DFT results

o-phase Hf₀.₅Zr₀.₅O₂ with W(001) top and bottom electrodes, W atom (bonded to 1 H at 1.85 Å and 10 W at 2.74 to 3.23 Å; bonded to the added H; 3.1 Å into the electrode from the electrode's outer plane that the polarization points away from) at interstitial H (3.0 Å into the electrode from the electrode's outer plane that the polarization points towards) in a stack by PBEsol ΔSCF on r²SCAN geometries (remark: atoms' shifts narrowly missed their lab check; one small model of the interface) → XPS binding-energy shift of W 4f from the same atom's defect-free value 0.11 eV, W 4f core-level shift in the initial-state approximation, with respect to the same atom in the absence of the defect 0.12 eV, final-state (screening) contribution to the W 4f binding energy shift relative to the same atom in the defect-free structure -0.01 eV